Simulation summary

At the PET-OMAD-S (machine-learned potential) level, the (110) surface of zinc blende gallium bismuthide (11.2 Å film) shows a surface energy per unit area of 0.35 J m-2.

At the DFT-PBE level, the (11-20) surface of trigonal ordered CuGa0.5Al0.5O2 (space group P-3m1) (5.8 Å film) (remark: doubtful: it includes the strain energy of another functional's geometry) shows a surface energy per unit area of 0.95 J m-2.

At the DFT-r2SCAN level, the (11-20) surface of trigonal ordered Mg0.5Zn0.5S0.75Se0.25 (space group P3m1) (9.8 Å film) (remark: doubtful: it includes the strain energy of another functional's geometry) shows a surface energy per unit area of 0.55 J m-2.

According to r²SCAN+D3(BJ), the (10-10) surface of Lu4IrCuZn2 (space group R-3m) (6.9 Å film) (remark: doubtful: it includes the strain energy of another functional's geometry) has a surface energy per unit area of 1.74 J m-2.